Computed values

Task: estimate the rev-vdW-DF2 result for tin platinum selenide (SnPt2Se6) (space group No. 12) (+0.5% uniaxial strain along [010]).
Answer: ΔE vs. the undeformed cell 0.197 meV/atom and uniaxial normal stress (compression negative) 0.559 GPa